Calculated properties

1. gaseous GeH2Br⁺, singlet, cation of: bromogermyl radical: ωB97X-D3(BJ) ZPVE 0.433 eV
2. amorphous InGaZnO4 (cooled at 270 K/ps), O atom (bonded to 2 In and 1 Ga; 2.73 Å from the defect) at an O vacancy holding two H (charge 0; as two H on metals; the missing O was bonded to 2 In and 2 Ga; nearest metals Ga at 1.8 Å, In at 2.1 Å, Ga at 2.4 Å, In at 2.5 Å and In at 3.6 Å): HSE06 on r2SCAN geometries (remark: such values missed their lab check; a learned potential made the glass) ¹⁷O quadrupolar coupling constant C_Q 4.82 MHz
3. antipolar Pbca phase of Hf0.5Zr0.5O2 with Dy substituted on 6.25% of the cation sites and 1.56% of the O sites vacant for charge compensation, stress-free, one quasi-random Hf15Zr15Dy2O63 cell: GGA-PBEsol (remark: not checked against measurements) E − E_Pca2_1 -10.0 meV per formula unit
4. Al in fcc Cu (at the Σ3 (112)[1-10] STGB), substituting for Cu, 1.6 solute atoms per nm²: r2SCAN + Landauer transport (remark: this method missed its lab check on pure metals' clean boundaries; may not be converged) excess specific resistance relative to the clean boundary 0.029 fΩ m², area-specific resistance 0.134 fΩ m², electron reflection coefficient R (mean) 13.1 %, Landauer–Büttiker conductance per unit area 0.9792 ×10¹⁵ S/m²
5. clean Si(001)-2×1, with its top layer of Ge, reaction N (adatom) + Ge (top layer) → N (top layer) + Ge (adatom) (incorporation of an adatom), 2.36 nm² cell: r2SCAN+rVV10 (remark: its k-points omit Γ, so the gap may be too wide) highest occupied level of the slab (with N as an adatom, relative to vacuum) -5.17 eV, lowest unoccupied level of the slab (with N as an adatom, relative to vacuum) -4.81 eV, highest occupied level of the slab (with N in the top layer, and the Ge atom that it displaced as an adatom nearby, relative to vacuum) -5.07 eV, lowest unoccupied level of the slab (with N in the top layer, and the Ge atom that it displaced as an adatom nearby, relative to vacuum) -4.40 eV
6. pristine RuAl(110), O atom (bonded to C, and to Al and Ru of the surface) of intact adsorbed hexafluoroacetylacetone (enol), coverage 1.00 per nm²: RPBE ΔSCF on r2SCAN+rVV10 geometries (remark: its lab check passed, but had no case like this) O 1s core-level binding energy relative to EF (calibrated against one experimental peak) 531.51 eV
7. H-terminated Si(111), reaction SiH2(g) + H* → SiH3* (insertion in a surface bond) at a surface Si atom, 1.15 nm² cell: r2SCAN+rVV10 (remark: not checked against measurements; a structure isn't fully relaxed) E_rxn (product vs. separated reactants) -2.99 eV
8. the reaction cyclo[C(CH2CH3)(O)CHCHCHCH]* → (EtCp)* + O* on Ru(0001): harmonic transition-state theory on rev-vdW-DF2 (remark: this method missed its lab check on barriers) log10(kf/s⁻¹) at 200 °C 11.9, log10(kf/s⁻¹) at 300 °C 12.1, log10(kf/s⁻¹) at 400 °C 12.3, log₁₀(k_−1/s⁻¹), reverse step, per site with θ = 1 for each reacting adsorbate, T = 300 °C -1.7
9. amorphous InGaZnO_x (In/Ga/Zn molar ratio 4/1/1), H atom (neighbours Zn at 1.70 Å (which has 4 O); nearest O at 2.25 and 2.33 Å) with the most spin in its sphere at interstitial H (charge 0; as H on metal; nearest metals Zn at 1.7 Å, In at 2.5 Å, In at 2.7 Å, Zn at 2.9 Å and In at 3.1 Å): r²SCAN (remark: a learned potential made the glass; the structure isn't a minimum in HSE06; this form is never the stable one in HSE06) isotropic hyperfine constant A_iso of ¹H 910 MHz, ¹H HFCC (smallest-magnitude principal component) 909 MHz, ¹H HFCC (intermediate-magnitude principal component) 910 MHz, largest-magnitude principal value of the ¹H hyperfine tensor 911 MHz
10. aqueous-phase scission of the silicon–germanium bond in SiF3-GeH3 (a molecular model for SiGe) by the HF2⁻ ion, 3 further explicit waters, etchant at 1 mol/L, associative path: ωB97M-V/SMD//B3LYP-D4 (remark: this method missed its lab check) ΔG of the reactant complex vs. separated reactants (25 °C) 18.2 kJ/mol, ΔG_TS1 relative to the sum of the isolated reactants (Si–F bond making, T = 25 °C) 20.1 kJ/mol, ΔG of the first intermediate (adduct) vs. separated reactants at 25 °C -13.4 kJ/mol, ΔG(TS2, Si–F formation + H transfer) vs. separated reactants at 25 °C 2.7 kJ/mol, Gibbs energy ΔG of the 2nd intermediate (addition complex) relative to the infinitely separated reactants at 25 °C -13.3 kJ/mol, ΔG(separated reactants → Si-Ge cleavage TS3) at 25 °C 23.9 kJ/mol
11. gas-phase reaction e + RuH2Cl2 → RuH2Cl⁺ + Cl + 2e with rearrangement of the fragment ion: ωB97M-V//ωB97X-D3(BJ) (remark: not checked against measurements; a ground state's spin is unsure) minimum energy thermochemically required for the reaction at 0 K 11.86 eV
12. 4H-silicon carbide (space group P63mc, No. 186), cobalt atom occupying a silicon lattice site (Co_Si), 4H polytype, hexagonal (h) Si site, charge -2, 3 unpaired electrons, no free-carrier scattering, 1e20 defects/cm³, 300 K, relaxation-time approximation: PBEsol (partly with r2SCAN force constants) + T-matrix and Boltzmann transport (remark: the same calculation in r2SCAN missed its lab check on dopants that give free carriers; the defect's scattering is probably a little low; leaves out scattering by the defect's spin or reorientation; from a small supercell, whose images affect the defect strongly) phonon frequency at 50% thermal conductivity accumulation 2.6 THz, phonon mean free path Λ corresponding to a normalized cumulative thermal conductivity of 50% 1300 nm
13. reaction Co(CH2CHCH2)(CO)3(g) + 2 SiH3CH3(g) → CoSi2(s) + 3/2 C2H4(g) + C2H2(g) + 3 CO(g) + 9/2 H2(g): optB88-vdW//rev-vdW-DF2 (remark: this method missed its lab check, putting depositions too far uphill) electronic energy of reaction 5.11 eV, reaction free energy at 200 °C with each gas at 1 bar 0.23 eV, reaction free energy at 300 °C with each gas at 1 bar -0.65 eV, reaction free energy at 400 °C with each gas at 1 bar -1.53 eV
14. wurtzite-structure AlN with 12.5% cation-site occupancy by hafnium and 4.17% charge-compensating metal-site vacancies, stress-free, one quasi-random Al40Hf6N48 cell, single domain: GGA-PBEsol (remark: not checked against measurements) stiffness tensor element c11 316 GPa, stiffness tensor element c12 137 GPa, stiffness tensor element c13 112 GPa, stiffness tensor element c33 235 GPa, stiffness tensor element c44 99 GPa
15. bixbyite In2O3 (space group Ia-3), Si on In's site next to interstitial O, charge +2, spin 1/2, on the In site with 6 O at a mean 2.19 Å, about C1 symmetry, nucleus: In with 6 O at 2.11 to 2.21 Å, 2.6 Å from the atom with the most spin: DD-PBE0 on HSE06 geometries (remark: the isotropic part lacks core polarization) A_iso(¹¹⁵In) -18.3 MHz, ¹¹⁵In anisotropic HF coupling A_aniso (A∥ = A_iso + 2A_aniso) -0.58 MHz
16. gas-phase dissociative ionization e⁻ + WO2H(OiPr) → W(O)H(OiPr) + O⁺ + 2 e⁻: B2GP-PLYP-D3(BJ)//ωB97X-D3(BJ) (remark: not checked against measurements) minimum energy thermochemically required for the reaction at 0 K 21.31 eV
17. Cl⁻ formation from gaseous Ta(SiCl3)Cl4 by electron-induced ion-pair dissociation, leaving a rearranged Ta(SiCl3)Cl3⁺ fragment: PBE0-D3(BJ)//ωB97X-D3(BJ) (remark: not checked against measurements) minimum energy thermochemically required for the reaction at 0 K 7.46 eV
18. β-silicon nitride (space group P63/m, No. 176), gadolinium atom occupying a silicon lattice site (Gd_Si): r²SCAN Bader charge of the Gd atom in charge state 0 2.00 e, Bader charge of the Gd atom in charge state -1 1.94 e
19. amorphous Al2O3 with 7.2 OH groups/nm², Si atom (in Cl2HSi; bonded to H and 2 Cl, and to O of the surface) of reacted SiHCl3 (split into Cl2H2OSi (with OH from the slab, with no bond to the surface) and Cl (on Al)), coverage 0.90 per nm²: PBEsol ΔSCF on r2SCAN+rVV10 geometries (remark: not checked against measurements; one small patch, and a learned potential made the glass; the surface is metastable, as it has a lower form; other products may be lower) Si 2p3/2 core-electron binding energy shift (ΔCEBE) from Si attached to H and 3 Cl in gaseous SiHCl3 -1.60 eV
20. Al (aluminum) (space group Fm-3m, No. 225), substitutional nickel (Ni_Al): GGA-PBEsol (remark: this method missed its lab check) isotropic elastic dipole (positive for lattice expansion) -5.6 eV
21. wurtzite AlN doped with 4.17% B on the cation sites, (0001) film at 0% biaxial strain, one quasi-random Al46B2N48 cell, uniform polarization reversal through the layered hexagonal structure: r²SCAN (remark: not checked against measurements) transition-state energy for polarization switching, relative to the initial polar state 428.8 meV per formula unit, total energy change on polarization reversal with the dopant configuration frozen 0.0 meV per formula unit
22. Si3Ge:P (host space group P-4m2, [P] = 7.5×10²⁰ cm⁻³, 2.08% of Si sites), ordered alloy, periodic array of neutral dopants, site beside 4 Si, at the undoped r2SCAN lattice, site symmetry -42m, no spin-orbit coupling: LAK on r2SCAN geometries (remark: the same calculation in HSE06 missed its lab check; another form is close in energy, and other methods may prefer it) computed ΔEg (undoped host, same electron density, jellium background) 0.003 eV
23. Mo3Al (space group Pm-3n, No. 223), oxygen at an interstitial site (O_i), another low site, O next to 1 Al and 2 Mo, 1.41 Å from the nearest ideal Al site: r²SCAN O Bader charge -1.41 e, QTAIM atomic basin volume of O 8.7 Å³
24. a stack of MoS2, WS2 and WS2 (bottom to top) in AbA BcB CaC stacking, sites lettered from the bottom, anions in capitals, strained to a common lattice: HSE06 on r2SCAN+rVV10 geometries (remark: not checked against measurements) valence-band maximum (VBM) at Γ vs. vacuum above the slab -5.672 eV, layer 1 character of the valence-band maximum (bottom layer = 1) 10 %, layer 2 character of the valence-band maximum (bottom layer = 1) 58 %, layer 3 character of the valence-band maximum (bottom layer = 1) 31 %, EC(K) − E_vac,top -4.297 eV, fraction of the CBM probability density in layer 1 from the bottom 100 %